Computed values

crystal; system; theory; remark; reaction energy with each species adsorbed separately [eV]
the reaction CH3CH2OH* → CH3CH2O* + H* on Ir(111) precovered with 2.9 PF3 per nm²; 1.03 nm² cell; r2SCAN+rVV10//rev-vdW-DF2; not checked against measurements; 0.15